DFT results

According to PBE, LiCa2Tl (Fm-3m, cubic) has a volume of 28.9 Å³ per atom. At the r²SCAN level, AcPaO4 (R-3m) shows a volume of 14.9 Å³ per atom.